Crystal; Case; Theory; Remark; Result
InGaZnO₄ (amorphous); "O atom (bonded to 1 In and 2 Ga; 3.96 Å from the defect) at an O vacancy holding two H (charge +2; as one H on metal and a hydroxyl; the missing O was bonded to 3 In and 1 Zn; nearest metals In at 1.8 Å, Zn at 2.0 Å, In at 2.4 Å, In at 2.6 Å and Ga at 3.5 Å)"; DFT (r2SCAN); "such values missed their lab check; a learned potential made the glass; includes a lasting rearrangement of the glass"; "NQCC C_Q for ¹⁷O 3.75 MHz; EFG asymmetry parameter η 0.46"
clean W(110); "reaction Hf(OtBu)4 → Hf(OtBu)3* + OtBu* (Hf(OtBu)4 = tetrakis(tert-butoxo)hafnium) at a full inhibitor layer of pyridine (bound by pyridine → C5H4N* + ½ H2; 4.7 per nm²), 1.48 nm² supercell"; r2SCAN+rVV10; "not checked against measurements; a structure isn't fully relaxed; from a constrained structure, not a true saddle; the inhibitors move aside, over an unknown barrier"; "transition-state energy relative to the separated reactants 4.26 eV; activation energy from the adsorbed state 5.20 eV; ΔETS, inhibited minus uninhibited surface, each at its best site 7.17 eV"
one Pd atom on free-standing monolayer 1H-NbS2 with two S vacancies, one in each face and as close as they can be; -; r2SCAN+rVV10 on rev-vdW-DF2 geometries; "not checked against measurements; noisy, as this method makes the sheet falsely magnetic"; energy barrier for passing through the monolayer from the landing site 1.44 eV
amorphous SiO2 with 4.1 OH per nm²; "C atom (in C3H7AlO; bonded to H, O and 2 C) of the adsorbed product of the step O-H* + O-AlMe(OiPr)* → (O)2Al(OiPr)* + CH4 (earlier: AlMe2(OiPr) monomer binds at O-H and loses Me as CH4), coverage 0.69 per nm²"; PBEsol ΔSCF on r2SCAN+rVV10 geometries; "not checked against measurements; one small patch, and a learned potential made the glass; the surface is metastable, as it has a lower form; the product may have lower forms"; C 1s core-level shift with respect to C bound to H, O and 2 C in gas-phase dimethylaluminum isopropoxide 0.56 eV